PdAu₂Zn intermetallic in I4/mmm, #139 by DFT-HSE06 -> calculated band gap Eg 0.00 eV
La3Al2RhO9 in P-3m1 by DFT-HSE06 -> calculated band gap Eg 3.52 eV
CsTi₂Br₇ (cesium titanium bromide) in P2₁/m, #11 by DFT-HSE06 -> calculated band gap Eg 2.70 eV
Li₂PaCl₆ (lithium protactinium chloride) in P4₂/mnm, #136 by DFT-r2SCAN -> calculated band gap Eg 1.30 eV
Br₂Cs₂F₄Ru in Fmmm, #69 by r2SCAN+rVV10 -> calculated band gap Eg 0.55 eV
VNi₁₅Cu₄ intermetallic in P4/mmm, #123 by DFT-r2SCAN -> calculated band gap Eg 0.00 eV
IIrS in Pmmn, #59 by DFT-HSE06 -> calculated band gap Eg 0.97 eV
Ba₂CuSi (barium copper silicide) in Amm2, #38 by DFT-r2SCAN -> calculated band gap Eg 0.00 eV
BaGeS₄Si in P2₁/m, #11 by DFT-HSE06 -> calculated band gap Eg 3.40 eV
Ag₃TcCl₈ (silver technetium chloride) in C222, #21 by DFT-HSE06 -> calculated band gap Eg 0.00 eV
C19H16N2O2 in P-1 by r2SCAN+rVV10 -> calculated band gap Eg 2.69 eV
Ca₃CoScO₆ (calcium cobalt scandium oxide) in R3̄c, #167 by DFT-HSE06 -> calculated band gap Eg 4.62 eV
TlIn₃Br₄ (thallium indium bromide) in Cmmm, #65 by DFT-HSE06 -> calculated band gap Eg 1.63 eV
C₈H₄Cl₂CuN₂S₄ in C2/m, #12 by r2SCAN+rVV10 -> calculated band gap Eg 0.00 eV
Bi2CuPaS6 in R3 by DFT-HSE06 -> calculated band gap Eg 2.31 eV
LaCoNi₄ intermetallic in Cmmm, #65 by DFT-r2SCAN -> calculated band gap Eg 0.00 eV
CuGeLiS₃ in P2₁/m, #11 by DFT-HSE06 -> calculated band gap Eg 1.12 eV
ordered Sr₀.₅Ca₀.₅AuBi in P3̄m1, #164 by DFT-HSE06 -> calculated band gap Eg 0.00 eV
Mg₄GaBi₂ intermetallic in P1, #1 by DFT-HSE06 -> calculated band gap Eg 0.00 eV
RbDyO2 in R-3m by DFT-HSE06 (remark: 4f levels left out) -> calculated band gap Eg 5.08 eV
BaMgH4 in Cmcm by GW (G0W0@r2SCAN) -> calculated band gap Eg 4.35 eV
B₃H₂₇N₅Y in P6₃, #173 by DFT-HSE06 -> calculated band gap Eg 6.44 eV
C₃₄H₁₈O₂ in C2, #5 by DFT-HSE06 -> calculated band gap Eg 2.45 eV
Ga₂GeO₅ in Pnnm, #58 by GW (G0W0@r2SCAN) -> calculated band gap Eg 5.36 eV
Ca₈RhZn₂ intermetallic in C2/m, #12 by DFT-r2SCAN -> calculated band gap Eg 0.00 eV
Br₅Cs₆H in C2/m, #12 by r2SCAN+rVV10 -> calculated band gap Eg 3.52 eV
TaMo₂O₆ (tantalum molybdenum oxide) in P4₂nm, #102 by GW (G0W0@HSE06) -> calculated band gap Eg 1.12 eV
FK₂O₂Rh in P3̄m1, #164 by DFT-HSE06 -> calculated band gap Eg 3.23 eV
Pb₄ScTa₃O₁₃ (lead scandium tantalum oxide) in R3m, #160 by DFT-r2SCAN -> calculated band gap Eg 2.10 eV
Cs2RbMgCl5 in Immm by r2SCAN+rVV10 -> calculated band gap Eg 4.98 eV
AgGaS₄Si in I4̄, #82 by DFT-HSE06 -> calculated band gap Eg 3.56 eV
Li₃BiZn₂O₆ (lithium bismuth zinc oxide) in C2/m, #12 by DFT-HSE06 -> calculated band gap Eg 3.11 eV